Calculated properties

Formula & Case & Method & Remark & Transition level above valence band of bixbyite In2O3 (+3/+2) [eV] & Transition level above valence band of bixbyite In2O3 (+2/+1) [eV] & Transition level above valence band of bixbyite In2O3 (+1/0) [eV] \\
\hline
O-site N complexed with added H near the boundary between amorphous Al2O3 and the (001) face of bixbyite In2O3 & in the bixbyite In2O3 region, d = 7.2 Å from interface 1 & HISS & one site in one model; a metastable level in HSE06; the passivant doesn't stay bonded at the defect; the same calculation in HSE06 missed its lab check & 2.15 & 1.56 & 1.46 \\